Formula, Space group, Functional, Result
Sr2Ca6Mn8O23, Pmm2, r2SCAN+U, partial DOS of Sr 4d states at EF per eV and Sr atom 0.003; partial DOS of Ca 3d states at EF per eV and Ca atom 0.003; partial DOS of Mn 3d states at EF per eV and Mn atom 0.20; partial DOS of O 2p states at EF per eV and O atom 0.036
BaNiGe, "Pnma, #62", r²SCAN, ΔEf -0.55 eV per atom
MgZrAs2, "R-3m, #166", r²SCAN, cell volume per atom 20.8 Å³/atom
Y3Au2Ga4, "C2/m, #12", r²SCAN, hyperbolic bandwidth 0.00 eV; interband ε2 averaged over 800–2500 nm 33